Na3AgGe2S6 (No. 1)
functional: MACE-MPA-0 (machine-learned potential)
bulk modulus B: 30 GPa

Al2NP (No. 160)
functional: GGA-PBEsol
bulk modulus B: 111 GPa

YGaAlN3 (No. 9)
functional: GGA-PBE
bulk modulus B: 155 GPa

Cu3AgBr4 (No. 215)
functional: GFN1-xTB (tight binding)
bulk modulus B: 48 GPa

lutetium orthotantalate (No. 141)
functional: GGA-PBE
bulk modulus B: 135 GPa

InGaPAs (Pmm2)
functional: r²SCAN
bulk modulus B: 70 GPa

cubic perovskite SrNbO3
functional: GGA-PBEsol
bulk modulus B: 190 GPa

YCuCoP2 (No. 119)
functional: MACE-MPA-0 (machine-learned potential)
bulk modulus B: 100 GPa

Hg4Cd4Se4TeS3 (No. 44)
functional: Stillinger-Weber (force field)
bulk modulus B: 55 GPa

MgCd3Zn2O6 (No. 156)
functional: SevenNet-0 (machine-learned potential)
bulk modulus B: 104 GPa

Ga4AlAs2PSb2 (No. 8)
functional: PET-OMAD-S+D3(BJ) (machine-learned potential)
bulk modulus B: 65 GPa

TiMoN (No. 119)
functional: MACE-MPA-0 (machine-learned potential)
bulk modulus B: 201 GPa

Cd3ZnTe2S2 (No. 35)
functional: Stillinger-Weber (force field)
bulk modulus B: 57 GPa

InGaSe2 (R3m)
functional: DFT-LDA
bulk modulus B: 31 GPa

Ga2AlAsSb2 (P3m1)
functional: PET-OMat-S (machine-learned potential)
bulk modulus B: 49 GPa

WMoSe3S (No. 156)
functional: PBE+D3(BJ)
bulk modulus B: 59 GPa

In4AlAs5 (No. 160)
functional: PET-MAD-S 1.6 (machine-learned potential)
bulk modulus B: 58 GPa

CaMgCo4S8 (No. 216)
functional: PET-OMat-S (machine-learned potential)
bulk modulus B: 88 GPa

InGaSbP (No. 160)
functional: r²SCAN
bulk modulus B: 60 GPa

Ga2Al2As3Bi (No. 6)
functional: GGA-PBE
bulk modulus B: 55 GPa

Sc2TaNbO8 (No. 3)
functional: MACE-MPA-0 (machine-learned potential)
bulk modulus B: 162 GPa

NaAgPdH4 (No. 119)
functional: SevenNet-0 (machine-learned potential)
bulk modulus B: 61 GPa

Pt3Pd3GeSi2 (No. 38)
functional: PET-MAD-S 1.6 (machine-learned potential)
bulk modulus B: 128 GPa

SiGeN2O (No. 4)
functional: SevenNet-0 (machine-learned potential)
bulk modulus B: 96 GPa